Relaxed structures from a DFT study of Mn on Ga's site at the Ga core of the perfect 60° dislocation in GaAs (F-43m)

They can include metastable forms and reference structures, such as a clean host or a free molecule. Learned potentials proposed many of the starting structures, and made any amorphous part.

The defect in the dipole's cell (As288Ga287Mn, net moment 4 μB), relaxed in r2SCAN:
576
Lattice="18.9511 -19.7375 -0.8986 22.6495 19.7375 0.508 0 0 16.0337" pbc="T T T"
As 24.824 -0.421 -0.2
Ga 27.054 0.506 -0.225
As 23.018 -3.7 0.02
Ga 18.335 -2.881 0.002
Ga 25.327 -2.864 0.027
Ga 23.182 -6.167 0.145
As 16.099 -3.756 0.087
As 20.647 -16.859 0.204
Ga 23.027 -16.025 0.203
As 23.19 -13.557 0.234
As 25.607 -10.273 0.233
Ga 20.927 -9.45 0.221
As 20.874 -6.988 0.164
As 27.958 -6.918 0.213
Ga 16.263 -6.198 0.222
As 30.335 -3.431 0.203
Ga 16.12 -16.035 0.258
As 16.272 -13.581 0.318
Ga 25.554 -12.765 0.252
Ga 18.577 -12.739 0.26
As 18.622 -10.283 0.263
Ga 27.953 -9.438 0.275
Ga 30.299 -5.988 0.28
Ga 14.058 -9.489 0.379
As 14.006 -7.065 0.386
Ga 11.644 -3.022 0.414
As 11.138 -0.647 0.388
As 11.771 -10.303 0.502
Ga 32.877 -2.737 0.494
Ga 9.471 -6.375 0.615
As 7.16 -7.058 0.717
As 9.47 -3.992 0.741
As 40.431 -0.437 0.657
As 33.503 -0.317 0.725
Ga 35.913 0.442 0.684
As 36.456 2.867 0.824
Ga 5.171 -2.857 0.872
Ga 34.417 7.026 0.944
Ga 1.201 0.443 1.042
Ga 32.074 3.944 0.953
As 32.096 6.335 1.037
As 5.712 -0.441 1.07
Ga 8.138 0.33 1.067
As 8.825 2.744 1.138
As 29.829 3.011 1.148
Ga 27.568 7.061 1.201
As 27.518 9.485 1.249
Ga 29.809 10.271 1.15
Ga 11.359 3.451 1.269
As 11.315 6.003 1.254
Ga 13.651 6.925 1.333
As 13.656 9.447 1.281
Ga 25.331 13.589 1.336
As 18.404 6.153 1.416
As 25.31 6.193 1.366
Ga 20.709 6.983 1.412
As 20.668 9.445 1.38
Ga 16.001 10.272 1.353
Ga 22.972 10.283 1.352
As 23.026 12.739 1.379
As 16.063 12.761 1.356
Ga 18.423 13.557 1.397
As 25.503 16.041 1.415
As 16.255 2.835 1.471
As 23.2 2.857 1.532
Ga 18.558 3.688 1.504
Ga 25.429 3.749 1.463
As 18.622 16.021 1.455
Ga 20.997 16.864 1.462
As 14.446 -0.544 1.55
Ga 16.675 0.386 1.677
As 21.359 -0.441 1.766
As 28.272 -0.369 1.826
Ga 23.616 0.419 1.76
As 19.518 -3.717 2.029
Ga 21.794 -2.882 1.995
As 26.602 -3.66 2.076
Ga 14.931 -2.931 2.073
Ga 28.948 -2.778 2.142
As 17.2 -16.883 2.248
Ga 19.537 -16.021 2.215
Ga 22.038 -12.733 2.238
As 22.091 -10.267 2.228
Ga 24.421 -9.453 2.226
As 17.418 -7.014 2.226
As 24.387 -6.977 2.166
Ga 19.696 -6.171 2.16
Ga 26.714 -6.139 2.193
Ga 30.278 0.87 2.151
As 19.708 -13.563 2.256
Ga 15.172 -12.731 2.334
As 29.118 -10.317 2.299
Ga 17.478 -9.461 2.271
As 31.475 -6.885 2.315
As 15.193 -10.297 2.368
Ga 12.867 -6.269 2.408
As 12.749 -3.855 2.397
Ga 10.632 -9.528 2.53
Ga 33.853 -6.122 2.456
As 34.016 -3.637 2.504
As 10.611 -7.129 2.592
Ga 36.454 -2.863 2.566
Ga 6.073 -6.212 2.747
As 36.975 -0.432 2.677
Ga 39.356 0.42 2.669
As 6.158 -3.78 2.85
Ga 8.461 -3.098 2.788
Ga 32.596 0.708 2.789
Ga 35.437 3.791 2.836
As 33.137 3.083 2.94
As 35.527 6.21 2.928
As 2.274 -0.415 3.04
As 9.05 -0.73 3.093
Ga 4.653 0.436 3.072
As 5.208 2.864 3.103
Ga 7.656 3.62 3.137
Ga 30.984 7.104 3.073
As 30.958 9.507 3.134
Ga 28.747 3.889 3.163
As 7.76 6.113 3.163
As 28.707 6.299 3.205
Ga 10.139 6.891 3.238
As 12.669 2.705 3.313
Ga 12.486 10.321 3.265
Ga 26.393 10.302 3.269
As 26.424 12.739 3.322
Ga 13.146 0.234 3.432
Ga 14.989 3.637 3.431
As 14.878 6.123 3.362
As 21.879 6.162 3.424
Ga 17.205 6.967 3.406
Ga 24.157 7.012 3.37
As 17.178 9.444 3.366
As 24.109 9.459 3.35
Ga 19.507 10.264 3.384
As 19.571 12.729 3.398
Ga 21.9 13.565 3.393
Ga 24.433 16.89 3.435
As 19.763 2.857 3.538
As 26.585 2.909 3.464
Ga 22.034 3.707 3.519
As 22.098 16.023 3.456
As 17.898 -0.446 3.729
Ga 20.157 0.411 3.73
As 24.815 -0.437 3.807
Ga 27.035 0.492 3.768
As 23.013 -3.71 4.029
Ga 18.335 -2.88 4.012
Ga 25.319 -2.873 4.037
As 16.099 -3.755 4.095
As 20.649 -16.859 4.209
Ga 23.028 -16.024 4.21
As 23.189 -13.557 4.242
As 25.606 -10.273 4.241
Ga 20.924 -9.453 4.23
As 20.871 -6.992 4.173
As 27.957 -6.919 4.222
Ga 16.265 -6.195 4.23
Ga 23.178 -6.173 4.154
As 30.337 -3.435 4.213
Ga 16.114 -16.034 4.259
As 16.27 -13.581 4.324
Ga 25.554 -12.765 4.261
Ga 18.575 -12.741 4.267
As 18.62 -10.285 4.271
Ga 27.952 -9.438 4.284
Ga 30.3 -5.991 4.29
Ga 14.065 -9.482 4.388
As 14.01 -7.06 4.394
Ga 11.644 -3.021 4.423
As 11.137 -0.646 4.395
As 11.781 -10.291 4.511
Ga 32.882 -2.743 4.504
Ga 9.473 -6.373 4.624
As 7.16 -7.054 4.726
As 40.433 -0.436 4.664
As 33.527 -0.327 4.749
Ga 35.928 0.442 4.697
As 9.47 -3.991 4.75
As 36.447 2.87 4.821
Ga 5.171 -2.858 4.88
Ga 1.202 0.443 5.049
Ga 32.132 3.965 4.992
Ga 34.438 7.04 4.958
As 5.711 -0.441 5.078
Ga 8.137 0.33 5.075
As 8.824 2.744 5.147
As 29.899 3.1 5.144
As 32.125 6.354 5.054
Ga 27.561 7.069 5.233
Ga 29.812 10.276 5.162
Ga 11.36 3.451 5.278
As 11.315 6.003 5.264
Ga 13.651 6.924 5.342
As 13.656 9.446 5.29
As 27.52 9.49 5.256
Ga 25.331 13.589 5.343
As 18.404 6.153 5.426
As 25.31 6.189 5.37
Ga 20.709 6.985 5.422
As 20.667 9.445 5.389
Ga 16.001 10.271 5.362
Ga 22.971 10.284 5.362
As 23.026 12.74 5.388
As 16.063 12.759 5.365
Ga 18.424 13.556 5.405
As 25.503 16.041 5.423
As 16.253 2.835 5.481
As 23.206 2.86 5.538
Ga 18.553 3.688 5.516
Ga 25.438 3.745 5.457
As 18.623 16.02 5.463
Ga 20.998 16.864 5.47
As 14.445 -0.543 5.559
Ga 16.674 0.386 5.686
As 21.363 -0.441 5.775
As 28.271 -0.355 5.823
Ga 23.619 0.421 5.768
As 19.519 -3.717 6.038
Ga 21.794 -2.882 6.004
As 26.604 -3.655 6.084
Ga 14.932 -2.93 6.082
Ga 28.95 -2.768 6.148
Ga 30.274 0.902 6.086
As 17.203 -16.882 6.247
Ga 19.539 -16.021 6.219
Ga 22.038 -12.733 6.246
As 22.091 -10.267 6.236
Ga 24.422 -9.452 6.235
As 17.419 -7.013 6.235
As 24.388 -6.976 6.174
Ga 19.697 -6.171 6.169
Ga 26.715 -6.135 6.202
As 19.708 -13.562 6.264
Ga 15.18 -12.728 6.345
As 29.117 -10.317 6.308
Ga 17.482 -9.459 6.281
As 31.475 -6.885 6.325
As 15.198 -10.295 6.377
Ga 12.869 -6.266 6.417
As 12.749 -3.853 6.406
Ga 10.637 -9.523 6.539
Ga 33.854 -6.124 6.465
As 34.019 -3.641 6.514
As 10.613 -7.125 6.601
Ga 36.456 -2.864 6.573
As 36.986 -0.434 6.686
Ga 39.363 0.421 6.678
Ga 6.074 -6.209 6.756
Ga 8.461 -3.097 6.797
Ga 32.583 0.727 6.783
As 6.159 -3.778 6.859
Ga 35.467 3.79 6.853
As 35.54 6.212 6.939
As 2.273 -0.413 7.049
As 33.178 3.085 6.96
As 9.05 -0.729 7.102
Ga 4.651 0.437 7.08
As 5.206 2.865 7.112
Ga 7.654 3.621 7.146
Ga 30.994 7.113 7.084
As 30.963 9.515 7.144
Ga 28.761 3.904 7.158
As 7.759 6.113 7.171
As 28.715 6.311 7.223
Ga 10.138 6.891 7.247
As 12.671 2.706 7.323
Ga 12.486 10.321 7.274
Ga 26.393 10.306 7.277
As 26.424 12.742 7.33
Ga 13.147 0.235 7.441
Ga 14.991 3.638 7.443
As 14.878 6.124 7.371
As 21.882 6.162 7.431
Ga 17.206 6.967 7.416
Ga 24.16 7.01 7.378
As 17.178 9.444 7.376
As 24.111 9.458 7.358
Ga 19.507 10.265 7.393
As 19.57 12.73 7.408
Ga 21.899 13.566 7.401
Ga 24.433 16.892 7.442
As 19.767 2.858 7.546
As 26.599 2.918 7.461
Ga 22.039 3.707 7.525
As 22.097 16.024 7.465
As 17.899 -0.445 7.737
Ga 20.158 0.411 7.737
As 24.829 -0.428 7.815
Ga 27.051 0.504 7.78
As 23.017 -3.706 8.037
Ga 18.336 -2.879 8.02
Ga 25.323 -2.866 8.045
As 16.1 -3.753 8.104
As 20.644 -16.857 8.219
Ga 23.025 -16.024 8.219
Ga 20.927 -9.451 8.239
As 20.874 -6.99 8.182
As 27.958 -6.917 8.231
Ga 16.267 -6.194 8.239
Ga 23.181 -6.169 8.163
As 30.338 -3.429 8.221
Ga 16.138 -16.034 8.268
As 16.277 -13.58 8.334
As 23.188 -13.557 8.25
Ga 25.553 -12.764 8.269
Ga 18.58 -12.739 8.277
As 18.623 -10.283 8.28
As 25.606 -10.273 8.25
Ga 27.952 -9.437 8.293
Ga 30.299 -5.986 8.298
Ga 14.068 -9.48 8.397
As 14.011 -7.058 8.403
Ga 11.645 -3.019 8.431
As 11.138 -0.644 8.405
As 11.785 -10.289 8.52
Ga 32.882 -2.738 8.509
Ga 9.474 -6.371 8.633
As 7.162 -7.051 8.735
As 40.432 -0.435 8.676
As 33.519 -0.323 8.739
Ga 35.926 0.439 8.699
As 9.471 -3.989 8.759
As 36.483 2.863 8.826
Ga 5.171 -2.856 8.888
Ga 32.147 3.97 8.994
Ga 34.445 7.043 8.966
As 5.71 -0.44 9.086
Ga 8.137 0.33 9.084
Ga 1.202 0.443 9.06
As 29.913 3.108 9.126
As 32.133 6.358 9.063
As 8.823 2.744 9.156
Ga 27.563 7.08 9.248
Ga 29.814 10.279 9.172
Ga 11.358 3.451 9.287
As 11.315 6.003 9.272
As 13.656 9.447 9.299
As 27.52 9.499 9.265
Ga 25.33 13.592 9.35
As 18.407 6.153 9.435
As 25.314 6.192 9.378
Ga 13.65 6.925 9.351
Ga 20.712 6.983 9.43
As 20.668 9.445 9.398
Ga 16.001 10.272 9.371
Ga 22.972 10.284 9.369
As 23.026 12.74 9.395
As 16.063 12.76 9.375
Ga 18.424 13.558 9.415
As 25.503 16.043 9.431
As 16.261 2.836 9.493
As 23.216 2.862 9.545
Ga 18.566 3.688 9.529
Ga 25.45 3.749 9.461
As 18.622 16.022 9.473
Ga 20.997 16.866 9.479
As 14.448 -0.542 9.567
Ga 16.677 0.387 9.694
As 21.365 -0.439 9.781
As 28.285 -0.336 9.842
Ga 23.621 0.423 9.773
As 19.52 -3.715 10.046
Ga 21.796 -2.879 10.011
As 26.609 -3.647 10.092
Ga 14.933 -2.928 10.09
Ga 19.538 -16.021 10.233
As 22.093 -10.266 10.246
Ga 24.423 -9.449 10.244
As 17.421 -7.012 10.243
As 24.39 -6.972 10.183
Ga 19.699 -6.169 10.178
Ga 26.717 -6.129 10.21
Ga 28.954 -2.753 10.156
Ga 30.278 0.938 10.155
As 17.202 -16.881 10.267
As 19.709 -13.562 10.275
Ga 22.039 -12.732 10.256
As 29.117 -10.315 10.316
Ga 17.484 -9.457 10.289
As 31.474 -6.882 10.333
Ga 15.183 -12.726 10.354
As 15.2 -10.293 10.385
Ga 12.87 -6.265 10.425
As 12.75 -3.852 10.415
Ga 10.638 -9.522 10.547
Ga 33.853 -6.12 10.474
As 34.015 -3.635 10.523
As 10.614 -7.124 10.609
Ga 36.452 -2.86 10.583
As 36.975 -0.43 10.698
Ga 39.356 0.423 10.688
Ga 6.073 -6.207 10.764
Ga 8.461 -3.096 10.806
Ga 32.596 0.726 10.782
Ga 35.501 3.792 10.848
As 6.159 -3.776 10.867
As 33.224 3.076 10.938
As 35.544 6.213 10.948
As 9.05 -0.729 11.11
As 2.273 -0.414 11.058
Ga 4.652 0.437 11.089
As 5.205 2.865 11.12
Ga 28.77 3.92 11.125
Ga 30.996 7.112 11.091
Ga 7.653 3.621 11.154
As 7.759 6.114 11.18
As 28.714 6.323 11.236
As 30.964 9.514 11.153
As 12.67 2.705 11.33
Ga 10.138 6.892 11.255
Ga 12.486 10.323 11.282
Ga 26.39 10.314 11.284
As 26.423 12.748 11.337
Ga 13.147 0.234 11.449
Ga 14.99 3.637 11.449
As 14.878 6.123 11.379
As 21.886 6.162 11.441
Ga 17.206 6.967 11.424
Ga 24.163 7.012 11.385
As 17.179 9.444 11.384
As 24.111 9.461 11.365
Ga 19.508 10.265 11.401
As 19.571 12.73 11.416
Ga 21.9 13.566 11.41
As 26.615 2.924 11.47
Ga 22.069 3.708 11.544
As 22.097 16.024 11.473
Ga 24.433 16.891 11.452
As 19.788 2.861 11.562
As 17.903 -0.443 11.746
Ga 20.164 0.413 11.745
As 24.823 -0.426 11.821
Ga 27.043 0.504 11.786
As 23.018 -3.704 12.045
Ga 18.337 -2.878 12.028
As 16.101 -3.753 12.112
Ga 25.323 -2.863 12.051
As 20.647 -16.859 12.23
Ga 23.027 -16.024 12.229
Ga 20.927 -9.45 12.247
As 20.874 -6.989 12.19
As 27.958 -6.915 12.239
Ga 16.266 -6.194 12.247
Ga 23.181 -6.168 12.171
As 30.338 -3.424 12.229
Ga 16.125 -16.035 12.286
As 16.274 -13.581 12.345
As 23.189 -13.557 12.26
Ga 25.554 -12.764 12.278
Ga 18.578 -12.739 12.287
As 18.622 -10.284 12.289
As 25.607 -10.272 12.259
Ga 27.953 -9.435 12.301
Ga 30.299 -5.983 12.307
Ga 14.066 -9.483 12.405
As 14.01 -7.061 12.411
Ga 11.645 -3.019 12.44
As 11.138 -0.644 12.413
As 11.781 -10.296 12.527
Ga 32.88 -2.73 12.52
Ga 9.474 -6.37 12.64
As 7.162 -7.048 12.744
As 40.43 -0.435 12.684
Ga 35.913 0.444 12.713
As 9.471 -3.988 12.767
As 33.505 -0.312 12.758
Ga 5.17 -2.857 12.897
As 36.463 2.868 12.851
As 29.97 3.048 13.027
Ga 32.184 3.942 12.96
Ga 34.433 7.035 12.972
As 5.711 -0.441 13.095
Ga 8.137 0.329 13.092
Ga 1.201 0.443 13.068
As 32.121 6.335 13.07
As 8.823 2.743 13.164
Ga 29.813 10.283 13.178
Ga 11.358 3.451 13.294
As 11.315 6.003 13.28
Ga 27.572 7.098 13.268
As 13.656 9.447 13.307
As 27.518 9.513 13.27
As 18.405 6.152 13.442
As 25.321 6.205 13.387
Ga 13.65 6.925 13.358
Ga 20.711 6.983 13.438
As 20.668 9.445 13.406
Ga 16.001 10.273 13.379
Ga 22.973 10.283 13.378
As 23.026 12.739 13.404
As 16.063 12.761 13.382
Ga 18.423 13.558 13.423
Ga 25.33 13.59 13.361
As 25.503 16.042 13.441
As 16.256 2.834 13.497
Ga 18.559 3.687 13.531
Ga 25.52 3.768 13.496
As 18.621 16.022 13.481
Ga 20.996 16.865 13.488
As 14.446 -0.545 13.575
As 23.266 2.872 13.571
Ga 16.675 0.385 13.701
As 21.37 -0.431 13.792
As 28.262 -0.341 13.848
Ga 23.629 0.427 13.785
Ga 21.799 -2.874 14.018
As 19.522 -3.712 14.054
As 26.608 -3.648 14.099
Ga 14.931 -2.932 14.099
Ga 30.251 0.94 14.12
Ga 19.538 -16.021 14.242
As 24.39 -6.973 14.191
Ga 19.699 -6.168 14.185
Ga 26.717 -6.13 14.219
Ga 28.951 -2.753 14.164
As 17.202 -16.883 14.277
As 19.709 -13.562 14.283
Ga 22.039 -12.732 14.264
As 22.093 -10.266 14.254
As 29.118 -10.316 14.324
Ga 17.481 -9.458 14.298
Ga 24.423 -9.45 14.253
As 17.42 -7.012 14.252
As 31.475 -6.883 14.34
Ga 15.176 -12.729 14.362
As 15.196 -10.296 14.394
Ga 12.866 -6.271 14.433
As 12.748 -3.857 14.423
Ga 33.853 -6.119 14.481
As 34.015 -3.635 14.53
Ga 10.629 -9.534 14.553
As 10.608 -7.133 14.617
Ga 36.452 -2.861 14.592
As 36.974 -0.431 14.704
Ga 39.356 0.421 14.697
Ga 6.073 -6.209 14.773
Ga 8.461 -3.097 14.814
Ga 32.557 0.73 14.802
As 6.158 -3.778 14.876
Ga 35.459 3.79 14.874
As 33.164 3.082 14.974
As 35.532 6.21 14.957
As 9.051 -0.73 15.118
As 2.273 -0.414 15.066
Ga 4.652 0.436 15.098
As 5.206 2.864 15.129
Mn 28.874 3.808 15.101
Ga 30.951 7.088 15.087
Ga 7.654 3.621 15.162
As 7.76 6.113 15.188
As 28.68 6.239 15.223
As 30.953 9.497 15.156
As 12.669 2.705 15.338
Ga 10.139 6.892 15.263
Ga 12.486 10.322 15.29
Ga 26.393 10.307 15.298
As 26.424 12.743 15.349
As 14.878 6.123 15.387
As 21.882 6.162 15.448
Ga 17.205 6.967 15.431
Ga 24.161 7.009 15.396
As 17.178 9.444 15.392
As 24.111 9.458 15.375
Ga 19.507 10.264 15.409
As 19.571 12.73 15.424
Ga 21.9 13.566 15.418
Ga 13.146 0.233 15.458
Ga 14.99 3.637 15.456
Ga 22.049 3.707 15.537
As 22.097 16.023 15.481
Ga 24.433 16.89 15.461
As 19.774 2.858 15.559
As 26.656 2.941 15.552
As 17.899 -0.446 15.754
Ga 20.159 0.411 15.753
